Computed values

gaseous RhCl3(CO) by ωB97M-V//ωB97X-D3(BJ) => spin multiplicity of the ground state 1
monoclinic HfO₂(1̄11) after fluorination to a coverage of 18.3 F/nm², recoil ejection of F from the surface, PKA: outermost F, F-Hf bonds to the surface: 1, polar angle 50° from the outward normal, random unblocked azimuth, 1.31 nm² cell, 0 K by r²SCAN+rVV10 on r²SCAN geometries (remark: not checked against measurements) => unrelaxed removal energy of neutral F (all atoms fixed) 7.22 eV
the aqueous equilibrium [Sn(C2O4)(OH)2(H2O)2] + C2H2O4 ⇌ [Sn(C2O4)2(H2O)2] + 2 H2O, ligand, in any protonation state: oxalate by r²SCAN-D4/SMD//B3LYP-D4 with 12 explicit outer waters (remark: not checked against measurements, and ωB97M-V/SMD's mean absolute error on binding constants is 2.5 log units) => log_10 K (25 °C) 3.6
MoOCl₃* dissociation to MoCl₃* + O* on B/Mo(110) with 23.2 B atoms/nm², periodic surface cell of 1.12 square nanometres by rev-vdW-DF2 (remark: this method missed its lab check on clean surfaces' barriers; the barrier may be too high, as the path starts above the reactants' lowest state) => reaction barrier measured from the adsorbed reactant 1.31 eV, E_TS relative to the gas-phase reactant -2.09 eV, change in apparent activation energy relative to the clean surface, both measured from the gas phase 2.70 eV
bare wurtzite ZnO(10-10), reaction Zr(NMe2)4 → Zr(NMe2)3* + NMe2* (dissociative adsorption), 1.34 nm² cell by HSE06-D3(BJ)//r²SCAN+rVV10 (remark: r2SCAN+rVV10 missed its lab check on barriers; a higher saddle may lie on the way; crowded by its periodic images; the saddle covers only a later part of the step; the saddle covers only part of the step) => backward reaction barrier 0.07 eV
tungsten at the Σ5 (001) twist grain boundary in face-centered cubic iridium, area per solute atom of 0.74 nm² by DFT (PBEsol) (remark: the same calculation in r2SCAN missed its lab check) => segregation energy at the most stable site, relative to a substitutional site in bulk Ir (negative = favorable segregation) -0.21 eV
W(CO)6 adsorbed on fluorinated rutile TiO2(110), with 5.2 terminal F and 5.2 bridging F per nm², coverage 0.87 per nm², intact by r²SCAN+rVV10 (remark: the gap nearly closes, so it's sensitive to the cell and method; the surface is metastable, as it has a lower form) => deformation energy of the substrate 0.01 eV, adsorbate deformation energy 0.01 eV, interaction energy between the deformed adsorbate and the deformed surface -0.52 eV, nonlocal dispersion component of E_ads -0.35 eV
α-cristobalite SiO2(101) with 4.9 single silanols per nm², band of the bend of CH bonded to two C and Hf (the 2nd highest in wavenumber of 6 such; 2 modes per cell) at the reacting site after the step O-H* + HfCp2Cl2 → O-Hf(C5H5)2Cl* + HCl, 1.6 nm² cell by DFT (PBEsol) (remark: such values missed their lab check in r2SCAN+rVV10; the product may have lower forms) => ω_harm (intensity-weighted mean) 1229 cm⁻¹